Computed values

Crystal, Space group, Case, Functional, Remark, Formation enthalpy [eV/atom]
Sr2CN2H2, P-3m1, -, DFT (r2SCAN), -, -0.86
NbWPt2Te8, Pmm2, -, rev-vdW-DF2, -, -0.15
Pb3Ge2SSe4, R3m, -, DFT (r2SCAN), -, -0.44
PbFBr, Cmcm, initial space group P21/m, WC, doubtful: it includes the strain energy of another functional's geometry, -1.65
InGa5AsP5, P3m1, -, DFT-PBEsol, -, -0.33
Zr2CoNiPb2, P-4m2, -, r²SCAN+rVV10, -, -0.36
InGa2BAs4, P-4m2, -, DFT-PBEsol, -, -0.04
Ca2FeMoO6, Fm-3m, -, DFT-PBEsol, -, -2.27